When the reaction Sn (adatom) + Sb (top layer) → Sn (top layer) + Sb (adatom) (incorporation of an adatom) on clean Si(001)-2×1, with its top layer of Sb (2.36 nm² cell) is calculated with r2SCAN+rVV10, the mean length of the Sn atom's bonds to the host (as an adatom) is 3.17 Å.

When a neutral Sn atom on C's site in H-covered diamond(111) (0.88 nm² cell) is calculated with r2SCAN+rVV10 (remark: includes a rearrangement of the surface), the mean length of the Sn atom's bonds to the host (in the top atomic layer) is 2.31 Å.

We ran r2SCAN+rVV10 on a neutral Sn atom on Si's site in chlorine-covered silicon (001) 2×1 surface (2.36 nm² cell) and found that its average Sn–host bond length in the topmost atomic layer is 2.59 Å, its average Sn–host bond length for Sn in the second atomic layer is 2.56 Å, its mean length of the Sn atom's bonds to the host (in the third atomic layer (between the dimer rows)) is 2.55 Å, its mean length of the Sn atom's bonds to the host (in the third atomic layer (under a dimer row)) is 2.54 Å, its mean length of the Sn atom's bonds to the host (in the fourth atomic layer (between the dimer rows)) is 2.55 Å and its mean length of the Sn atom's bonds to the host (in the fourth atomic layer (under a dimer row)) is 2.52 Å.

When a neutral Sn atom on Si's site in clean Si(001)-2×1, with its top layer of P (2.36 nm² cell) is calculated with r2SCAN+rVV10 (remark: includes a rearrangement of the surface), the mean length of the Sn atom's bonds to the host (in the third atomic layer (under a dimer row)) is 2.50 Å.